DFT results

Task: estimate the LAK with a full core hole on r²SCAN geometries result for an O atom (neighbours Zn at 2.03 Å (which has 5 O), In at 2.04 Å (4 O), In at 2.13 Å (5 O); 2.52 Å from the defect) at an O vacancy (charge +2; the missing O was bonded to 3 In; nearest metals In at 2.2 Å, In at 2.3 Å, In at 2.6 Å, Ga at 3.3 Å and Zn at 3.7 Å) in a-InGaZnO4 (low density, 4.75 g/cc) (broadening = 1 eV, energy calibrated to expt. ZnO peak) (remark: such values missed their lab check; a learned potential made the glass; includes a lasting rearrangement of the glass).
Answer: O K-edge XAS peak position (5th of 5 peaks) 543.0 eV